DFT results

Task: estimate the r2SCAN meta-GGA result for YNi2Ga in Pmma.
Answer: shear modulus 52 GPa and elastic modulus 134 GPa

Q: What does r2SCAN meta-GGA give for scheelite-type NaReO4?
A: The shear modulus is 16 GPa and the elastic modulus is 41 GPa.

Task: estimate the r2SCAN meta-GGA result for Fe3ZnB2 in C2/m.
Answer: shear modulus 113 GPa and elastic modulus 283 GPa

Q: What does r²SCAN+rVV10 give for K2SiAs2 in Ibam?
A: The shear modulus is 12 GPa and the elastic modulus is 31 GPa.

Q: What does r2SCAN meta-GGA give for Ta3Fe7NiPt in P3m1?
A: The shear modulus is 85 GPa and the elastic modulus is 221 GPa.

Q: What does r²SCAN+rVV10 give for Sc2TeS2 in Immm?
A: The shear modulus is 34 GPa and the elastic modulus is 85 GPa.

Q: What does r²SCAN+rVV10 give for KReO4 in P21/c?
A: The shear modulus is 8 GPa and the elastic modulus is 21 GPa.

Q: What does r2SCAN meta-GGA give for Lu2Co3Si5 in C2/c?
A: The shear modulus is 95 GPa and the elastic modulus is 237 GPa.